{"compound": "NaAl4W3Re4O27", "space_group": "Pmc2_1", "method": "DFT-r2SCAN", "bulk modulus [GPa]": 118}